DFT results

Ni3(PO4)2 (R-3m), interstitial Li by r2SCAN+U (remark: may include the filling of a band) -> binding energy of a single interstitial Li atom 1.08 eV, voltage for inserting one lithium atom 1.08 V